{"compound": "ZnAl2", "space_group": "Immm", "system": "(001) surface plane, film thickness 4.2 Å", "method": "PBE+D3", "DOS within ~0.2 eV of EF [states/eV per atom]": 0.446}
{"compound": "Ru3Ir", "space_group": "Imm2", "method": "GGA-PBE", "DOS within ~0.2 eV of EF [states/eV per atom]": 0.786, "average Fermi velocity [10⁵ m/s]": 6.128}
{"compound": "ordered Zr0.5Ti0.5Si", "system": "(100)-oriented slab, ≈7-Å-thick layer, indices in the ordered crystal's lattice basis", "method": "GGA-PBE", "remark": "doubtful: the average over energy may be far from the value at the Fermi level itself, and can even change the other way", "DOS within ~0.2 eV of EF [states/eV per atom]": 0.617}
{"compound": "SnCuO2", "space_group": "P4mm", "method": "PBE+D3", "DOS within ~0.2 eV of EF [states/eV per atom]": 0.382, "average Fermi velocity [10⁵ m/s]": 3.648}
{"compound": "beta-molybdenum monoboride", "system": "(001) surface plane, film thickness 10.7 Å", "method": "WC", "DOS within ~0.2 eV of EF [states/eV per atom]": 0.620}
{"compound": "RuIrSi2", "system": "(110)-oriented slab, t ≈ 15 Å, outermost Ru atoms replaced with Pd", "method": "r²SCAN", "DOS within ~0.2 eV of EF [states/eV per atom]": 0.212}
{"compound": "VNbO4", "space_group": "Imm2", "system": "(100) surface, 8.0 Å film", "method": "GGA-PBE", "remark": "doubtful", "DOS within ~0.2 eV of EF [states/eV per atom]": 0.203, "spin polarization ratio near the Fermi energy [%]": 99.87}
{"compound": "Al", "system": "(10-10) film, about 7 Å thick, with Ru for the outermost Al", "method": "GGA-PBE", "remark": "doubtful", "DOS within ~0.2 eV of EF [states/eV per atom]": 0.735}
{"compound": "fcc silver", "method": "r²SCAN", "DOS within ~0.2 eV of EF [states/eV per atom]": 0.243, "average Fermi velocity [10⁵ m/s]": 15.13}
{"compound": "orthorhombic platinum silicide", "space_group": "Pnma", "system": "(001) surface plane, film thickness 8.9 Å", "method": "rev-vdW-DF2", "DOS within ~0.2 eV of EF [states/eV per atom]": 0.385}
{"compound": "TiSnSe2Te2", "space_group": "Pm", "system": "2D sheet, 1 ML", "method": "r²SCAN+D3(BJ)", "DOS within ~0.2 eV of EF [states/eV per atom]": 0.189}
{"compound": "SrCo2Ge2", "space_group": "I4/mmm", "system": "(101) surface plane, film thickness 7.5 Å", "method": "GGA-PBE", "remark": "doubtful", "DOS within ~0.2 eV of EF [states/eV per atom]": 0.453}